cubic yttrium monoselenide (100)/titanium disilicide (010) [Cmcm]; r2SCAN+rVV10; shortest nearest-neighbor distance across the interface: 2.77 angstrom; V_CPD: -2.31 eV
cubic scandium monosulfide (100)/silica(001) [I-42d], coincidence cell 2; r2SCAN+rVV10; shortest nearest-neighbor distance across the interface: 1.88 angstrom
cubic silver(100)/trigonal SrZn2P2(10-11), coincidence cell 2; r2SCAN+rVV10 with HSE06 band edges (remark: this method failed a lab check: a barrier's change between two metals on one substrate); Schottky barrier height for electrons: 0.782 eV; Schottky barrier height for holes: 0.663 eV
I4/mcm SrS2(112) on P63/mmc InGaO3(0001); r2SCAN+rVV10 with HSE06 band edges; valence-band edge of SrS2 above that of InGaO3: 2.45 eV; conduction-band edge of SrS2 above that of InGaO3: 1.53 eV
trigonal tantalum hemicarbide (0001)/tetragonal copper zinc germanium sulfide (001); r2SCAN+rVV10 with HSE06 band edges (remark: this method failed a lab check: a barrier's change between two metals on one substrate); Schottky barrier height for electrons: 0.982 eV; Schottky barrier height for holes: 0.679 eV
orthorhombic lead(II) oxide (100) deposited on trigonal calcium magnesium nitride (0001); r2SCAN+rVV10 with HSE06 band edges; valence-band edge of PbO above that of CaMg2N2: -1.81 eV; conduction-band edge of PbO above that of CaMg2N2: -2.22 eV
La2CdO4 in Pnma, #62; r²SCAN; E_form: -2.9 eV per atom
rhombohedral magnesium titanate (10-14)/tetragonal copper gallium sulfide (110); r2SCAN+rVV10; W_sep: 0.899 J/m²; shortest nearest-neighbor distance across the interface: 1.90 angstrom; interface dipole potential step ΔV: -0.825 eV
orthorhombic Na2PtO2(001)/orthorhombic yttrium scandate (001), coincidence cell 2; r2SCAN+rVV10; W_sep: 1.19 J/m²; shortest nearest-neighbor distance across the interface: 2.26 angstrom; interface dipole potential step ΔV: -1.98 eV
ThCuAs2 in P4/nmm; r²SCAN; volume per atom: 20 Å³ per atom
SeO2 in P42/mbc; HSE; calculated band-gap energy: 5.1 eV
LaRuSi in P4/nmm, #129; r²SCAN; volumetric mass density: 6.86 g/cm³; formation energy ΔEcp relative to the most competing phases: -32 meV per atom; cohesive energy per atom: 5.81 eV per atom; electronic DOS g(EF): 0.73 per eV per atom